Computed values

| Formula | Space group | Case | experimental value | Theory | Work function [eV] |
|---|---|---|---|---|---|
| Ca5Rh2 | C2/c | (001) surface, ending in Ca over CaRh | - | r²SCAN | 2.68 |
| In4LaPd (010) | Cmcm | outermost layer a half-occupied layer of In, subsurface In | - | r²SCAN | 4.09 |
| Y4RhAl | F-43m | (100) surface, ending in 2 Rh over 2 Y | - | r²SCAN | 3.37 |
| Co4Al3Si | P4/mmm | (100) surface, ending in half a plane of Co over Al3Si | - | r²SCAN | 4.51 |
| CuLa2Pt (001) | Pmc21 | outermost layer a half-occupied layer of La, subsurface Cu | - | r²SCAN | 2.67 |
| Ga2La6Ni (11-20) | P-62m | outermost layer La, subsurface NiGa2 | - | r²SCAN | 2.84 |
| Nb2C | Pnma | (101) surface, ending in Nb over Nb and Nb | - | r²SCAN | 3.63 |
| Y3SiTe2 | Immm | (011) surface, ending in Te over Y | - | r²SCAN+rVV10 | 4.59 |
| Ga2Ho3Mn3Si (11-20) | P-62m | outermost layer Mn, subsurface 2 Ho | - | r²SCAN | 2.98 |
| rock-salt thorium monocarbide (110) | - | outermost layer ThC, subsurface ThC | - | r²SCAN | 2.26 |
| Ba2PtSr (001) | Pnna | outermost layer a half-occupied layer of Sr, subsurface Pt | - | r²SCAN | 2.46 |
| BiNb5 (110) | Cmmm | outermost layer Nb, subsurface Nb, Nb, Nb and Nb | - | r²SCAN | 3.99 |
| Co4MgSc5 (101) | P4/mmm | outermost layer Co, subsurface Sc and Co | - | r²SCAN | 3.65 |
| B2 CdYb (100) | - | outermost layer a half-occupied layer of Cd, subsurface Yb | - | r²SCAN | 3.61 |
| LaFeGe3 | I4mm | (100) surface, ending in LaFeGe3 over LaFeGe3 | - | r²SCAN | 3.74 |
| Y2Co12P7 | P-6 | (11-20) surface, ending in CoP over P | - | r²SCAN | 4.59 |
| Ga2NiRh3 (10-10) | P-3m1 | outermost layer RhGa, subsurface NiRh | - | r²SCAN | 4.50 |
| B2 LaMg (111) | Pm-3m | outermost layer a half-occupied layer of Mg, subsurface La | - | r²SCAN | 2.81 |
| Mo2N (dimolybdenum nitride) | Pmmn | (011) surface, outermost layer Mo, subsurface MoN | Mo2N (phase not stated): work function = 5.33 eV | r²SCAN | 4.34 |
| Sr2FeMoO6 (strontium ferromolybdate) | I4/m | (101) surface, outermost layer Fe, subsurface O | - | r²SCAN | 3.39 |
| As4S3SiY8 (10-11) | R-3m | outermost layer a half-occupied layer of Y, subsurface SiAs2S | - | r²SCAN | 2.21 |
| RhSc5 (20-1) | C2/m | outermost layer Sc, subsurface Sc and Rh | - | r²SCAN | 3.05 |
| Hf3Ge | P42/n | (001) surface, ending in Hf (out of HfGe) over Ge (out of HfGe), Hf, 2 Hf, Hf, HfGe and HfGe | - | r²SCAN | 3.97 |
| tetragonal Ge3Nb5 (110) | - | outermost layer 2 Nb, subsurface Ge | - | r²SCAN | 3.82 |